Computed values

We ran DFT (r2SCAN) on Bi at the Ge position (4-fold site) in ordered Ge$_{1.5}$Si$_{1.5}$N$_{4}$ (No. 44) (1 of 6 replaced) (remark: doubtful) and found that its total magnetization of the cell is 0.248 Bohr magnetons and its maximum local spin moment is 0.051 Bohr magnetons.
We ran DFT-PBEsol on Bi at the Te position (site 1 of 2) in WMo$_{3}$Se$_{6}$Te$_{2}$ (No. 156) (1 of 6 replaced) (remark: doubtful) and found that its total magnetization of the cell is 0.000 Bohr magnetons and its maximum local spin moment is 0.001 Bohr magnetons.
When a neutral vacant Sb site in AsSbS$_{3}$ (No. 12) (simulation box of 30 atoms) is calculated with SCAN (remark: doubtful: the moment doesn't fit the electron count, so bands are partly filled on this k-mesh), the total magnetization of the cell is 0.557 Bohr magnetons and the maximum local spin moment is 0.052 Bohr magnetons.
We ran PBE+D3(BJ) on Bi at the Zr position in Ti$_{2}$ZrS$_{6}$ (No. 164) (1 of 4 replaced) (remark: doubtful) and found that its total magnetization of the cell is 0.394 Bohr magnetons and its maximum local spin moment is 0.040 Bohr magnetons.